First-principles data

formula  system  functional  remark  result
amorphous InGaZnO$_4$  In atom (bonded to 4 O; to 5 O without the defect; 3.29 Å from the defect) at interstitial H (charge -1; as H on metal; nearest metals Zn at 1.6 Å, Zn at 1.7 Å, In at 3.2 Å, In at 3.2 Å and Ga at 3.3 Å)  LAK on r²SCAN geometries  such values missed their lab check, which had only other elements; a learned potential made the glass; usually not the lowest form at this charge  C_Q(¹¹⁵In) 113 MHz
α-cristobalite SiO$_2$(101) with a surface NH$_2$ density of 4.9 nm⁻²  band of the torsion of CH3 bonded to N (one mode per cell) at the reacting site after the step N-H* + Hf(NEtMe)4 → N-Hf(NEtMe)3* + HNEtMe, 1.6 nm² cell  r²SCAN+rVV10  one of several forms of this termination; the product may have lower forms  band composition (share of the assigned motion) 40 %